DFT results

ScHfAsS2 in R-3m, element: S by r²SCAN+D4 -> surface sulfur vacancy formation energy 3.34 eV
ZnAl2S4 in P-3m1, element: S, face: (0 0 1) by r²SCAN+D4 -> surface sulfur vacancy formation energy 4.58 eV
Sc2S3 in C2/m, element: S by r²SCAN+D4 -> surface sulfur vacancy formation energy 3.73 eV